crystal  space group  case  method  remark  result  experimental value
TiAuAl  No. 194  (10-10) in-plane biaxial strain of -1.5%  LDA+SOC  -  DOS near EF (about ±0.2 eV) 0.904 states/eV per atom  -
Ba₄Mg₃Zn  No. 123  -  PET-MAD-S 1.6 (machine-learned potential)  -  single-crystal elastic constant C44 16.35 GPa; isotropic Poisson ratio (VRH) 0.230; longitudinal wave speed cL in a polycrystal 3.044 km s⁻¹; isotropic aggregate VS 1.803 km s⁻¹; θD from the mean sound velocity 174.5 K  -
Al₂SbBi  No. 115  -  LC-ωPBE  -  mean atomic volume 29 Å³ per atom  -
LiCu₇O₄  No. 12  -  r²SCAN  -  calculated VBM–CBM gap 1.1 eV  -
Hg₂ZnSTe₂  No. 119  -  PET-MAD-S 1.6 (machine-learned potential)  -  single-crystal elastic constant C44 26.61 GPa; isotropic Poisson ratio (VRH) 0.325; longitudinal wave speed cL in a polycrystal 3.203 km s⁻¹; isotropic aggregate VS 1.631 km s⁻¹; θD from the mean sound velocity 175.4 K  -
Na2PtC6N6  P-31m  +1.5% biaxial strain in the (0001) plane  PET-OMAD-S (machine-learned potential)  -  total energy per atom referenced to zero strain 0.475 meV per atom; average in-plane stress (σxx + σyy)/2 (tensile > 0) 0.311 GPa  -
SrCaO2  R-3m  -2% biaxial strain in the (0001) plane  rigid-ion Morse (force field)  -  total energy per atom referenced to zero strain 5.650 meV per atom; average in-plane stress (σxx + σyy)/2 (tensile > 0) -3.072 GPa  -
wurtzite LiBr  -  at 1.5 gigapascals  PBEsol  -  calculated lowest direct bandgap 4.970 eV  LiBr (NaCl structure, Fm-3m) at ambient pressure: band gap = 7.6 eV
Ba₂CoAuN₂  No. 47  -  LDA  -  DOS near EF (about ±0.4 eV) 0.524 states/eV per atom; maximum spin magnetic moment on a single atom 0.431 μ_B  -
Na₃LaCl₆  No. 146  -  PBEsol  -  calculated VBM–CBM gap 4.9 eV  -
Nb3Ru2Mo4  P-3m1  -  HSE06  -  ΔHf 0.0 eV atom⁻¹  -
GaB3N2P2  -  sheet, -1% uniaxial strain in its plane, at right angles to a shortest lattice vector  PBEsol  -  electron affinity 3.7 eV  -
RhCo₃  No. 187  uniaxial strain ∥ [0001]: +1%  PBEsol  -  magnetic moment 1.4 μ_B/atom  -
Cu₂BaNb₂O₇  No. 139  -  PBEsol  -  DOS near EF (about ±0.4 eV) 0.596 states/eV per atom  -
Na₂PtS₂  No. 71  uniaxial strain ∥ [010]: -0.8%  optPBE-vdW  doubtful  electron effective mass 0.42 m_e  -
SiO2  C2/m  -  rVV10  -  calculated VBM–CBM gap 5.3 eV  SiO2 (amorphous, fused silica): band gap = 8.9 eV
SrPtO₃  No. 182  using the CaPtO₃ cell parameters  TASK  doubtful  electron effective mass 2.01 m_e  -
Hg₂Cd₆S₇Se  No. 156  (11-20) in-plane biaxial strain of -1%  PET-OMAD-S (machine-learned potential)  -  mean atomic volume 25 Å³ per atom  -
LuTlSe₂  No. 166  -  r²SCAN  -  mean atomic volume 28 Å³ per atom  -
A15 V₃Pt  No. 223  -  PBEsol  -  isotropic Poisson ratio (VRH) 0.306; longitudinal wave speed cL in a polycrystal 5.967 km s⁻¹; isotropic aggregate VS 3.154 km s⁻¹; θD from the mean sound velocity 441.6 K  -
TiWO₄  No. 12  -  CHGNet 0.3.0 (machine-learned potential)  without LO-TO splitting  highest Γ-point phonon frequency 617 cm⁻¹  -
Co₂NiAl₅  No. 107  -  r²SCAN  -  mean atomic volume 12 Å³ per atom  -
Sr₂SI₂  No. 166  -  r2SCAN+D3(BJ)  -  mean atomic volume 37 Å³ per atom  -
LaCuGe  P-6m2  +1.5% biaxial strain in the (0001) plane, other dimensions held  HSE06  -  calculated VBM–CBM gap 0.0 eV  -